First-principles data

PBEsol on HSE06 geometries gives the Te_Si-V_Si associate in diamond cubic Si (No. 227) (charge -1, spin 1/2, about Cs symmetry, nucleus: Si with 4 Si at 2.36 Å, 4.0 Å from the atom with the most spin, mean of 2 alike) a local spin population from Voronoi analysis of 0.013 electrons. PBEsol on HSE06 geometries gives C on Si's site next to O on N's site in beta-Si3N4 (P63/m) (charge -2, spin 1/2, on the N site with 3 Si at a mean 1.74 Å, about C1 symmetry, nucleus: Si with 4 N at 1.74 to 1.76 Å, 2.92 Å from the atom with the most spin) a local spin population from Voronoi analysis of 0.022 electrons. r2SCAN on HSE06 geometries predicts that Ni on Si's site in 4H-SiC (P63mc) (4H polytype, charge 0, spin 1, on the hexagonal site of Si, about Cs symmetry, nucleus: C with 3 Si at 1.87 to 1.91 Å and 1 Ni at 1.95 Å, 1.95 Å from the atom with the most spin, mean of 2 alike) has a local spin population from Voronoi analysis of 0.056 electrons. r2SCAN on HSE06 geometries gives the Al_Hf-V_O associate in monoclinic HfO2 (No. 14) (charge 0, spin 1/2, on the O site with 3 Hf at a mean 2.08 Å, about C1 symmetry, nucleus: Hf with 7 O at 2.05 to 2.25 Å, 3.38 Å from the atom with the most spin) a local spin population from Voronoi analysis of 0.007 electrons. DD-PBE0 on HSE06 geometries predicts that a vacancy of Ge next to a vacancy of Ge in diamond-cubic Ge (Fd-3m) (at the measured lattice, charge -3, spin 1/2, about C1 symmetry, nucleus: Ge with 4 Ge at 2.46 to 2.52 Å, 5.63 Å from the atom with the most spin) (remark: probably depends on the cell's size; sensitive to the k-mesh) has a local spin population from Voronoi analysis of 0.028 electrons. DD-PBE0 on HSE06 geometries gives Ti on Hf's site in HfZrO4 (Pc) (polar orthorhombic phase, Hf and Zr in alternate (001) planes, charge -2, spin 1, about C1 symmetry, nucleus: Ti with 7 O at 2.15 to 2.41 Å, part of the defect and with the most spin) a local spin population from Voronoi analysis of 1.609 electrons. PBEsol on HSE06 geometries gives the C_Si-Sn_Si associate in alpha-quartz SiO2 (charge +1, spin 1/2, about C1 symmetry, nucleus: Si with 4 O at 1.61 to 1.62 Å, 4.22 Å from the atom with the most spin) a local spin population from Voronoi analysis of 0.000 electrons. r2SCAN on HSE06 geometries gives Cl_C in C (No. 227) (charge -1, spin 1, about C2v symmetry, nucleus: C with 3 C at 1.48 to 1.49 Å and 1 Cl at 2.08 Å, with the most spin, mean of 2 alike) a local spin population from Voronoi analysis of 0.544 electrons. r2SCAN on HSE06 geometries gives Si_Al in alpha-Al2O3 (charge 0, spin 1/2, about C3 symmetry, nucleus: Si with 3 O at 1.73 Å, part of the defect and with the most spin) (remark: this charge is never the stable one) a local spin population from Voronoi analysis of 0.518 electrons. HSE gives the V_Si-H_i associate in sinoite (Si2N2O) (charge -2, spin 1/2, about C1 symmetry, nucleus: Si with 1 O at 1.63 Å and 3 N at 1.70 to 1.75 Å, 1.7 Å from the atom with the most spin) a local spin population from Voronoi analysis of 0.016 electrons, a s contribution to the site's PAW-sphere spin magnetisation of -0.003 electrons, a Np↑ − Np↓ in the atom's PAW sphere of -0.003 electrons and a Nd↑ − Nd↓ in the atom's PAW sphere of 0.012 electrons. r2SCAN on HSE06 geometries gives Tc on Ga's site in InGaZnO4 (P2/m) (Ga and Zn ordered in rows, charge +3, spin 1/2, about Cs symmetry, nucleus: Tc with 5 O at 1.76 to 2.11 Å, part of the defect and with the most spin) a local spin population from Voronoi analysis of 0.698 electrons. r2SCAN on HSE06 geometries gives Cu_Zr in monoclinic ZrO2 (No. 14) (charge -2, spin 1/2, about C1 symmetry, nucleus: Zr with 7 O at 2.01 to 2.31 Å, 3.6 Å from the atom with the most spin) a local spin population from Voronoi analysis of 0.004 electrons.